Simulation summary

rev-vdW-DF2 predicts that the band of the Si-O stretch of OH bonded to Si (mixed with the motion of the slab's own bonds; one mode per cell) at the reacting site after the step O-H* + (O)2Hf(C5H5)(NMe2)* → (O)3Hf(C5H5)* + HNMe2 (earlier: HfCp(NMe2)3 binds at O-H and loses NMe2 as HNMe2, then the grafted group loses NMe2 as HNMe2 to another O-H) on amorphous SiO2 with a surface OH density of 4.1 nm⁻² (lateral cell size 1.5 nm²) (remark: one small patch, and a learned potential made the glass; the product may have lower forms) has a mean bond distance of the stretching bonds of 1.628 Å.